Calculated properties

SrNaIn$_{2}$ (space group No. 225), -2.4% [110] uniaxial strain, lateral dimensions fixed | WC | electronic DOS in a window of about ±0.2 eV centered on the Fermi energy: 0.511 states/eV per atom | mean Fermi velocity ⟨v$_{F}$⟩: 8.006 10⁵ m/s